Simulation summary

crystal  space group  theory  remark  hole effective mass (harmonic mean over directions) [m_0]
lanthanum yttrium lutetium oxide (La3YLu2O9)  P3m1, no. 156  r2SCAN meta-GGA  doubtful  3.885